Simulation summary

formula, symmetry, functional, result
LaRu2Si2, I4/mmm, DFT-r2SCAN, reflectance (450 nm) 39 %; reflectance (550 nm) 49 %; reflectance (633 nm) 47 %; reflectance (650 nm) 46 %
triclinic GaTeSe2, P1, r2SCAN+rVV10, elastic constant (C24) -2.6 GPa; elastic constant (C25) -2.6 GPa; elastic constant (C26) 5.8 GPa; elastic constant (C34) -3.0 GPa; elastic constant (C35) 3.6 GPa; elastic constant (C36) 1.3 GPa
monoclinic Fe3Co2Ir4, C2/m, DFT-r2SCAN, magnetic moment 0.00 μB/atom
monoclinic CsNaCuAs, P21/m, r2SCAN+rVV10, electron mass (along b) 0.12 m_e; electron mass (at 16° from [101]) 0.63 m_e; electron mass (at 16° from [10−1]) 0.86 m_e
monoclinic Cs2Ag2ZrSe2S2, C2, r2SCAN+rVV10 shifted to the HSE06 gap, refractive index at 589 nm (along b) 2.33; refractive index at 589 nm (nearly perpendicular to the ab plane) 2.40; refractive index at 589 nm (at 4° from a) 2.41
BaAg2SiSe3S, Cm, r2SCAN with spin–orbit coupling, valence spin splitting 0.00 meV; valence spin splitting coefficient α 0.10 eV Å; conduction spin splitting 0.00 meV; conduction spin splitting coefficient α 0.05 eV Å
monoclinic ScHf3Zr6, C2/m, DFT-r2SCAN, mean Bader basin volume (Sc) 13.4 Å³; mean Bader basin volume (Hf) 26.5 Å³; mean Bader basin volume (Zr) 22.9 Å³
monoclinic LaCuZnFeO6, Pc, r2SCAN+U, quadrupole coupling size (Cu) 74.3 MHz; highest NQR line (Cu) 37.2 MHz; field gradient Vzz (Zn) -2.87 ×10²¹ V/m²; field gradient's asymmetry (Zn) 0.49; quadrupole coupling size (Zn) 8.47 MHz; highest NQR line (Zn) 2.44 MHz
Ba2Cu3O6, P2/m, DFT-r2SCAN, "electrons per atom (filled shells, Ba 5p) 5.9; band centre from the valence band top (filled shells, Ba 5p) -11.91 eV; electrons per atom (filled shells, Cu 3d) 9.1; band centre from the valence band top (filled shells, Cu 3d) -3.59 eV; electrons per atom (filled shells, O 2p) 5.1; band centre from the valence band top (filled shells, O 2p) -3.46 eV"
tetragonal SrTa2Nb2O6, P4/mmm, DFT-r2SCAN, "electrons per atom (filled shells, Ta 5d) 3.0; band centre from the Fermi level (filled shells, Ta 5d) -4.66 eV; electrons per atom (filled shells, Nb 4d) 3.7; band centre from the Fermi level (filled shells, Nb 4d) -3.48 eV; electrons per atom (filled shells, O 2p) 5.0; band centre from the Fermi level (filled shells, O 2p) -6.43 eV"
tetragonal TiGa2, I41/amd, DFT-r2SCAN, field gradient Vzz (Ti) -1.25 ×10²¹ V/m²; field gradient's asymmetry (Ti) 0.73; quadrupole coupling size (Ti) 7.49 MHz; highest NQR line (Ti) 1.51 MHz
NiPd3, I4/mmm, DFT-r2SCAN, states at the Fermi level 1.07 per eV per atom
tetragonal La2Ir4ZnAs3, P-4m2, DFT-r2SCAN, calculated band gap 0.00 eV
monoclinic HfTi2Te4, C2/m, r2SCAN+rVV10, shear modulus 39.4 GPa; Young's modulus 95.6 GPa; Poisson ratio 0.21; density 7.31 g/cm³; hydrostatic bulk modulus 55.1 GPa; universal anisotropy index 0.40
orthorhombic BaLuCuTe2Se, Cmcm, r2SCAN+rVV10 shifted to the HSE06 gap, refractive index at 589 nm (along a) 3.10; refractive index at 589 nm (along b) 3.15; refractive index at 589 nm (along c) 3.03
BaLaRh, R-3m, r2SCAN+rVV10, wavelength (dip in reflectance) 600 nm; reflectance (dip in reflectance) 43 %